## elemental silicon (Si), W interstitial defect (W_i), charge +1, spin 1/2, about C3v symmetry, nucleus: Si with 4 Si at 2.36 to 2.47 Å and 1 W at 2.73 Å, 2.73 Å from the atom with the most spin, mean of 3 alike
HSE06 results
remark: sensitive to the k-mesh
net spin on the atom (in its Voronoi cell): 0.072 electrons
net s spin on the atom (in its PAW sphere): 0.002 electrons
net p spin on the atom (in its PAW sphere): 0.030 electrons
net d spin on the atom (in its PAW sphere): -0.001 electrons